amorphous SiO<sub>2</sub> with a surface OH density of 4.1 nm⁻², etch step (*O)2SiF2 + COF2(g) → (*O)SiF3 + *OCOF (COF2 breaking the Si-O back bond; once the site has reacted with 1 HF), at the Si that starts bonded to F at 1.57, F at 1.58, O at 1.59 and O at 1.61 Å, whose 1.61 Å bond breaks, 1.45 nm² cell
functional: r²SCAN+rVV10
remark: one patch of a glass that a learned potential made; one site of one small amorphous model; the surface is metastable, as it has a lower form; charges from the smooth valence density
q<sub>Bader</sub>(reacting Si) at the TS: 3.28 e
q<sub>Bader</sub>(reacting O) at the TS: -1.41 e
q<sub>Bader</sub>(reacting C) at the TS: 2.26 e
q<sub>Bader</sub>(reacting F) at the TS: -0.66 e

amorphous InGaZnO<sub>4</sub>, Zn atom (neighbours O at 1.93, 1.97, 2.01 and 2.10 Å; nearest metal Zn at 3.05 Å; 4.52 Å from the defect) at an O vacancy holding one H (charge 0; as H on metal; the missing O was bonded to 2 Ga and 1 Zn; nearest metals Ga at 1.9 Å, Zn at 2.5 Å, Ga at 2.9 Å, Ga at 3.0 Å and In at 3.6 Å)
functional: r2SCAN
remark: a learned potential made the glass; this form is never the stable one in HSE06
integrated s spin density within the atom's PAW sphere: 0.003 electrons
p component of the local spin magnetization in the PAW sphere: 0.003 electrons
local d spin magnetization in the PAW sphere: 0.002 electrons

a-La<sub>2</sub>O<sub>3</sub>/a-SiO<sub>2</sub> stack, model's 5 O atoms bonded to two Si and one La in the amorphous SiO2 in a stack
functional: PBEsol on HSE06 geometries
remark: atoms' shifts narrowly missed their lab check; one small model of the interface; includes this model's interface dipole
mean O 1s chemical shift (initial state) from the average binding energy in the bulk-like region of the amorphous La<sub>2</sub>O<sub>3</sub>: 1.73 eV
min. initial-state O 1s CLS (vs. a-La<sub>2</sub>O<sub>3</sub> interior average): 1.25 eV
upper end of the range of initial-state O 1s binding-energy shifts from the average line inside the a-La<sub>2</sub>O<sub>3</sub>: 2.25 eV

the reaction SiHN(C(CH3)(NCH3))(CH3)* → Me-amd* + SiH* on Ni/Si-terminated NiSi(111), Me-amd: N,N'-dimethylacetamidinate
functional: rev-vdW-DF2
remark: not checked against measurements; the surface itself rearranges
ΔE<sub>rxn</sub> (species adsorbed separately): -0.72 eV

bare (110) face of tungsten, isopropoxodimethylaluminium adsorbed on a full inhibitor layer of bis(dimethylamino)dimethylsilane (bound by SiMe2(NMe2)2 → SiC4H12N* + C2H6N*; 1.3 per nm²), less one molecule per cell,, 1.48 nm² cell
functional: r²SCAN+rVV10
remark: not checked against measurements
adsorption energy for molecular (undissociated) adsorption, negative if favorable: -2.74 eV

shorted FeCAP made of (001)-oriented Pca21 Hf<sub>0.5</sub>Zr<sub>0.5</sub>O<sub>2</sub> and W(110) electrodes, 8 cation planes thick, ordered alloy, bcc W strained to fit the film, abrupt single-domain model, polarization counted from cubic fluorite, with 1/2 N added for each outermost cation at its top interface, polarized away from the top interface
functional: TASK on r²SCAN+rVV10 geometries
remark: not checked against measurements
E<sub>⊥</sub> in the film (normal to the film plane, negative if opposing P): 0.6 MV/cm

zinc blende AlP, carbon atom occupying an aluminum lattice site, charge +1, no free-carrier scattering, 1e20 defects/cm³
functional: r²SCAN + T-matrix and Boltzmann transport
remark: this method missed its lab check on dopants that give free carriers; the defect's scattering is probably a little low
mean phonon relaxation rate due to defect scattering at 1 THz: 0.053 ns⁻¹
mean phonon relaxation rate due to defect scattering at 1.5 THz: 0.34 ns⁻¹
mean phonon relaxation rate due to defect scattering at 2 THz: 1.4 ns⁻¹
mean phonon relaxation rate due to defect scattering at 3 THz: 15 ns⁻¹
mean phonon relaxation rate due to defect scattering at 4 THz: 68 ns⁻¹
mean phonon relaxation rate due to defect scattering at 6 THz: 130 ns⁻¹

SiBCN (amorphous, 8 at% H, model formula Si<sub>28</sub>B<sub>24</sub>N<sub>54</sub>C<sub>8</sub>H<sub>10</sub>), one H2 molecule, at one cell's bottleneck, in a ring of 8 Si, 3 B and 11 N atoms, centred 1.91 Å from the nearest atom of the undisturbed glass, closest contact H to H 1.86 Å
functional: r²SCAN+rVV10
remark: the glass is a bond-switching model; for the intact gas, which may also react with the glass
hop length: 5.1 Å
Δr<sub>max</sub> of the glass atoms (initial to final state of the jump): 0.1 Å
single-hop migration barrier from the shallower site (coarser settings): 0.45 eV
activation energy for that single hop out of the deeper well (coarser computational settings): 0.48 eV